Calculated properties

- Ti3GeC2 (P6_3/mmc, #194): PBE+D3 net spin moment 0.00 μB/atom
- C14 Os2Y: vdW-DF-cx net spin moment 0.00 μB/atom
- Ca2CuO3 (Immm): revTPSS (remark: in its own antiferromagnetic order) net spin moment 0.00 μB/atom
- columbite-(Mn) (Nb2MnO6): HSE06+D3 (remark: D3 may have made this false; in its own antiferromagnetic order) net spin moment 0.00 μB/atom